Computed values

MoSeTe (P-3m1), +1% biaxial strain in the (0001) plane / GW (G0W0 from PBE) (remark: doubtful) / calculated direct band gap: 1.496 eV